DFT results

Task: estimate the r2SCAN result for HfIr3B4 (P63/m).
Answer: net magnetic moment 0.00 μB per atom